First-principles data

When BaLaCuTeSe2 (Cmcm) is calculated with HSE06 + spin-orbit coupling, the thermopower S (undoped, T = 900 K) is -225 μV K⁻¹.